Within SG4, RuNiCuAl3 (Amm2, No. 38) is found to have an average DOS within approximately ±0.2 eV of the Fermi level of 0.530 states/eV per atom. Within r²SCAN+SOC, SrCo3Ga2 (P6/mmm) is found to have a theoretical band gap of 0.0 eV. Within r2SCAN, Pt5Pd (Cmmm, No. 65) (strained +4.5% in shear between [001] and [100]) is found to have a min. optical phonon freq. at Γ (imag. as negative) of 99.42 1/cm. Within r2SCAN, Ba2Ti3O8 (C2/m, No. 12) is found to have a direction-averaged hole mass m_h (harmonic mean) of 1.958 mₑ and a max. Γ phonon freq. (computed cell) of 692.2 1/cm.